First-principles data

1. ThNi2B2 [C2/c, no. 15], no spin: DFT-r2SCAN volume 12.8 Å³/atom
2. Pr12Ni6Tl [Im-3, no. 204], (100) facet, another cut, no spin: DFT-r2SCAN surface energy 0.99 J/m2